Compound  Symmetry  System  Functional  Work function [eV]
orthorhombic PuTe₃(010) surface  Cmcm  -  r2SCAN+rVV10  5.04
monoclinic PtTe₅(001) surface  P2/m  -  DFT-r2SCAN  4.50
monoclinic Pd₃Mo₂(20-3) surface  C2/m  -  DFT-r2SCAN  4.72
Li2Cu3Zn  R-3m  (10-17) surface  DFT-r2SCAN  3.68